First-principles data

Q: What does r2SCAN-L give for CuHfInPd (F-43m) (+4.5% biaxial strain in the (110) plane)?
A: The density of states within about 0.2 eV of the Fermi energy is 0.425 states/eV per atom, the average band velocity magnitude at E_F is 4.915 10⁵ m/s, the strain energy is 39.80 meV atom⁻¹ and the average in-plane stress (σ_xx + σ_yy)/2 (tensile > 0) is 7.655 GPa.

Q: What does r2SCAN-L give for Al3Cu2Y (P6/mmm) (+4.5% shear strain between [0001] and [11-20])?
A: The density of states within about 0.2 eV of the Fermi energy is 0.254 states/eV per atom, the strain energy is 8.443 meV atom⁻¹ and the shear stress is 3.653 GPa.

Q: What does LDA give for Ti3S2Se4 (P3m1)?
A: The mean atomic volume is 19.2 A^3/atom.

Task: estimate the PBEsol result for SrRhZn (P4/nmm).
Answer: C33 57.25 GPa, C44 34.42 GPa, direction-averaged Drude plasma frequency 4.201 eV, free-carrier plasma energy in the ab plane 4.831 eV, free-carrier plasma energy in the c direction 2.504 eV and bulk resistivity × MFP, directional mean 15.38 10⁻¹⁶ Ω m²